Calculated properties

Within PBE+D3, MgZnO2 (Cmmm) is found to have an atomic volume of 12.7 Å^3/atom.
The (100) surface of Ag2InGaSe4 (I-4) (film 6.0 angstroms in thickness) was studied in HSE06@PBE, where its VBM depth below vacuum equals 6.18 eV.
The (001) surface of RuNiGe2 (P2_1/m) (film 12.6 angstroms in thickness) was studied in r²SCAN, where its DOS within ~0.2 eV of EF equals 0.367 states/eV per atom.
Within GGA-PBE, the (010) surface of TiMo2 (Fmmm) (film 9.1 angstroms in thickness) is found to have a mean NN distance of 2.686 Å, an extent of the slab's atomic coordinates along the surface normal of 6.864 Å and a min. internuclear distance of 2.641 Å.
Within SCAN, Hf4Tl2Sn (Cmmm) (remark: doubtful: it includes the strain energy of another functional's geometry) is found to have a ΔHf of -0.01 eV/atom.
The (100) surface of Pb3STe2 (I4/mmm) (film 8.9 angstroms in thickness) was studied in r²SCAN, where its calculated direct gap Eg,dir equals 0.971 eV.
A neutral vacant Ge site (next to 3 Ge and 1 Sn) in SnGe3 (R3m) (Sn-rich environment, 28 atoms per supercell) was studied in PET-OMat-S (machine-learned potential), where its formation enthalpy equals 1.64 eV.
The (11-20) surface of CdZn2S2Se (P3m1) (film 5.9 angstroms in thickness) was studied in HSE06@PBE, where its VBM depth below vacuum equals 6.58 eV.
Within GGA-PBEsol, the (001) surface of HfGeO4 (I4_1/a) (film 10.4 angstroms in thickness) is found to have a surface energy γ of 1.14 J/m².
Within r²SCAN, Mg2Zn5CdO8 (Pm) is found to have a mean interatomic distance between zinc and its 4 nearest neighbouring atoms of 1.991 Å and a mean interatomic distance between cadmium and its 4 nearest neighbouring atoms of 2.162 Å.
Within r²SCAN, the (11-20) surface of NbSi3C4 (R3m) (film 6.3 angstroms in thickness) is found to have an electron affinity (EA) of 4.19 eV.
Sb substituting for S in NbWS2Se2 (P-6m2) (25% Sb) was studied in SCAN, where its DOS within ~0.4 eV of EF equals 0.354 states/eV per atom.